- Ag2Ga2TeSe3 (C2), neutral Ag vacancy (VAg): r2SCAN+rVV10 change in net magnetic moment per vacancy 0.00 Bohr magnetons
- Tl2HfSeS2 (P2_1/m), neutral Se vacancy (VSe): r2SCAN+rVV10 change in net magnetic moment per vacancy 0.00 Bohr magnetons
- Sc2AlTe (Cmcm), neutral Al vacancy (VAl): r²SCAN change in net magnetic moment per vacancy 1.8 Bohr magnetons
- Bi2FeAlO6 (Pc), neutral O vacancy (VO): r²SCAN change in net magnetic moment per vacancy 0.00 Bohr magnetons
- AgCd2AlTe4 (I-42m), neutral Al vacancy (VAl): r2SCAN+rVV10 change in net magnetic moment per vacancy 1 Bohr magnetons
- 1T-ZrTe2 (P-3m1), neutral Zr vacancy: r2SCAN+rVV10 change in net magnetic moment per vacancy 0.00 Bohr magnetons
- HgCdO2 (C2/m), neutral O vacancy: r²SCAN change in net magnetic moment per vacancy 0.00 Bohr magnetons
- defect chalcopyrite CdGa2S4, neutral Cd vacancy (VCd): r²SCAN change in net magnetic moment per vacancy 0.00 Bohr magnetons
- ZrGeSb (P4/nmm), neutral Zr vacancy (VZr): r²SCAN change in net magnetic moment per vacancy 0.00 Bohr magnetons
- CaY3Ti4O12 (Pm), neutral O vacancy (VO): r²SCAN change in net magnetic moment per vacancy 0.00 Bohr magnetons
- MgTi3N4 (Pm-3m), neutral N vacancy (VN): r²SCAN change in net magnetic moment per vacancy 0.00 Bohr magnetons
- Li2ThN2 (P-3m1), neutral N vacancy (VN): r²SCAN change in net magnetic moment per vacancy 1 Bohr magnetons
- LiScS2 (R-3m), neutral S vacancy (VS): r²SCAN change in net magnetic moment per vacancy 1.07 Bohr magnetons
- TlPaO3 (Pm-3m), neutral O vacancy (VO): r²SCAN change in net magnetic moment per vacancy 0.00 Bohr magnetons
- Cu2CdSiTeSe3 (Cm), neutral Cu vacancy (VCu): r²SCAN change in net magnetic moment per vacancy 0.00 Bohr magnetons
- Ca3Bi2Te6 (R-3m), neutral Te vacancy (VTe): r2SCAN+rVV10 change in net magnetic moment per vacancy 0.00 Bohr magnetons
- Mn2V3O8 (Pca21), neutral O vacancy: r2SCAN+U change in net magnetic moment per vacancy 2 Bohr magnetons
- CaMg2Pt (Cmcm), neutral Mg vacancy: r²SCAN change in net magnetic moment per vacancy 0.00 Bohr magnetons
- PbNiF4 (P2_1/c), neutral Ni vacancy (VNi): r²SCAN change in net magnetic moment per vacancy 2.4 Bohr magnetons
- YMoN3 (Pna2_1), neutral N vacancy (VN): r²SCAN change in net magnetic moment per vacancy 0.00 Bohr magnetons
- PtZnGe (F-43m), neutral Zn vacancy (VZn): r²SCAN change in net magnetic moment per vacancy 0.00 Bohr magnetons
- Sr3Ga3N5 (P-1), neutral Ga vacancy (VGa): r²SCAN change in net magnetic moment per vacancy 1 Bohr magnetons
- Cu2ZnSiTe4 (I-4), neutral Cu vacancy (VCu): r2SCAN+rVV10 change in net magnetic moment per vacancy 0.00 Bohr magnetons
- MgNiSi2O6 (C2/c), neutral O vacancy: r2SCAN+U change in net magnetic moment per vacancy 0.00 Bohr magnetons
- Hg2ZnSe3 (Cc), neutral Se vacancy: r2SCAN+rVV10 change in net magnetic moment per vacancy 0.00 Bohr magnetons
- FeNiPt6 (P4/mmm), neutral Fe vacancy: r²SCAN change in net magnetic moment per vacancy -3.64 Bohr magnetons
- Ga4GeSb2Te (I-4), neutral Ga vacancy (VGa): r2SCAN+rVV10 change in net magnetic moment per vacancy 0.00 Bohr magnetons
- SrHf(BO3)2 (R-3), neutral Hf vacancy (VHf): r²SCAN change in net magnetic moment per vacancy 2 Bohr magnetons
- MgNiO2 (P4/mmm), neutral Ni vacancy (VNi): r2SCAN+U change in net magnetic moment per vacancy 0.00 Bohr magnetons
- Cr3GeN (P-42_1m), neutral N vacancy (VN): r²SCAN change in net magnetic moment per vacancy 0.00 Bohr magnetons
- NaMnVO4 (Pnma), neutral V vacancy: r2SCAN+U change in net magnetic moment per vacancy 1 Bohr magnetons
- Ti2VO4 (C2/m), neutral V vacancy: r2SCAN+U change in net magnetic moment per vacancy 1 Bohr magnetons